Simulation summary

180° domain wall on the (21-30) plane in wurtzite GaN, IDB*, kink density 1 per 2.5 cells, wall displacement via kink migration, ε_xx = ε_yy = +3% with z along the polar axis by r2SCAN+rVV10 -> average bond length of Ga in the domain interior 1.974 Å, d_mean(Ga) at the domain wall 1.971 Å, ⟨d(Ga)⟩, saddle point of wall motion 1.979 Å
(Ga + Sb)-doped rutile TiO2 (8-f.u. cell, Ti sites substituted with 4 Ga and 4 Sb), energetically most favorable arrangement found, stress-free cell (P-421m) by r2SCAN+rVV10 (remark: not checked against measurements) -> average Ga bond length 1.983 Å, minimum first-shell bond length R_min of Ga 1.969 Å, effective co-ordination number of gallium 6, largest deviation of Ga from its ideal lattice site 0.04 Å, average Sb bond length 1.981 Å, minimum first-shell bond length R_min of Sb 1.950 Å
rutile TiO2 with 2 Ga for Ti and 1 O vacancy in 8 formula units, lowest arrangement found, (101) film clamped to the lattice of MoO2, space group P1 by r2SCAN+rVV10 (remark: not checked against measurements; for one orientation of the dopants) -> average Ga bond length 1.940 Å, minimum first-shell bond length R_min of Ga 1.864 Å, effective co-ordination number of gallium 4.8, largest deviation of Ga from its ideal lattice site 0.42 Å, average Ti bond length 1.944 Å, minimum first-shell bond length R_min of Ti 1.731 Å
TiO2 rutile with mixed substitutional and interstitial Ga doping (3 Ti-site Ga and 1 Ga_i per 16 f.u.), most stable of the configurations tested, unstressed, P1 space group by r2SCAN+rVV10 (remark: not checked against measurements; the rutile cell can't hold a distortion that may lower it) -> average Ga bond length 1.970 Å, minimum first-shell bond length R_min of Ga 1.858 Å, effective co-ordination number of gallium 5.9, average Ti bond length 1.929 Å, minimum first-shell bond length R_min of Ti 1.790 Å, effective co-ordination number of titanium 5.3
alpha-PbO2-type polymorph of TiO2 with 2 gallium and 2 antimony co-substituted for titanium in every 8 formula units, energetically most favorable arrangement found, stress-free cell (C2/c) by r2SCAN+rVV10 (remark: not checked against measurements; the α-PbO2-type cell's phonons weren't tested) -> average Ga bond length 1.983 Å, effective co-ordination number of gallium 5.8, average Ti bond length 1.949 Å, effective co-ordination number of titanium 5.8, average Sb bond length 1.984 Å, effective co-ordination number of antimony 6